First-principles data

monoclinic Mg8Sn8Sb15P (space group #5) by HSEsol → D_calc 4.71 g/cm^3, E_hull (compound itself excluded from the hull) 38 meV/atom
rhombohedral CdAlAsSe (space group #160) by r2SCAN+rVV10 → flatness of the equilibrium crystal habit 1, average surface energy of the equilibrium crystal shape 0.68 J m⁻²
(103)-oriented tetragonal Ba4BiAsO surface (space group #107) by r2SCAN+rVV10 (remark: may be polar) → surface energy 0.73 J m⁻²
Y2Fe5Ni3B2 (space group P6mm) by r²SCAN → G 86 GPa, Young's modulus of elasticity 218 GPa
zinc-blende GaAs (space group F-43m) by HSE06 with spin-orbit coupling → offset of the lowest direct bandgap above the fundamental bandgap (HSE06 hybrid functional with spin–orbit interaction) 0.00 eV, spin–orbit lowering of the HSE06 gap Eg 0.12 eV
Mn2V3O8 (space group C2/m), (31-1) surface, on: anion by r2SCAN+U → energy of adsorption Ead of H bound to an anion -0.73 eV
Na2GeSe3 (space group P21/c) by HSE → net magnetic moment μ 0.00 μB/atom
monoclinic Hg2CdSeS2 (space group #8) by r²SCAN → compression modulus 56 GPa
(11-20)-oriented rhombohedral Mg2AlCr3S8 surface (space group #166) by r²SCAN → adsorption energy of intact CH4 (r²SCAN) -0.20 eV
tetragonal KNaO (space group #129), N_O defect by r2SCAN+rVV10, against HSE06's band edges → depth of the defect's deepest level from the nearer band edge 1.10 eV, donor level below the CBM 2.96 eV, EA − EV of the dopant 2.85 eV
orthorhombic Y3Rh (space group #62), no spin by r²SCAN → G 13.2 GPa, Young's modulus of elasticity 36.8 GPa
Sr5ZrTi4O15 (space group R-3m) by r²SCAN → D_calc 5.16 g/cm^3, E_hull (compound itself excluded from the hull) 15 meV/atom, atomisation energy per atom 6.50 eV per atom
triclinic MnGa7Ta8F48 (space group #1) by PBE0 (remark: the magnetic order is undecided) → net magnetic moment μ 0.09 μB/atom
AuVP2Se6 (space group P1) by r2SCAN+rVV10 → sliding barrier ΔE_slide 1.92 meV/Å²
tetragonal Be15CdSn16P32 (space group #81) by r²SCAN → D_calc 4.02 g/cm^3, E_hull (compound itself excluded from the hull) 12 meV/atom, atomisation energy per atom 3.69 eV per atom
KAgBi2O4 (space group C2/m) by r2SCAN+rVV10 → ΔEf -1.19 eV per atom